First-principles data

With r²SCAN, we obtain for BaPdO2 (P4/mmm) a number of electrons in occupied 5p states per Ba atom of 5.9, an EF-referenced center of mass of the occupied Ba 5p partial DOS of -11.34 eV, a number of electrons in occupied 4d states per Pd atom of 8.6, an EF-referenced center of mass of the occupied Pd 4d partial DOS of -2.62 eV, a number of electrons in occupied 2p states per O atom of 5.2 and an EF-referenced center of mass of the occupied O 2p partial DOS of -2.87 eV. Calculations on orthorhombic BaMn3Fe3O11 (No. 63) with r²SCAN+U yield an average volume per atom of 10.8 Å³/atom. With r²SCAN+rVV10, we obtain for cubic Fr2LiAmBr6 (No. 225) a spin splitting between the valence band edges of 0.88 eV and a conduction band edge splitting ΔEc between spin channels of 2.68 eV. With r²SCAN, we obtain for monoclinic Pt2GeSi2 (No. 11) an Im ε_inter at ħω = 3 eV of 13 and an Im ε_inter at ħω = 5 eV of 9.6.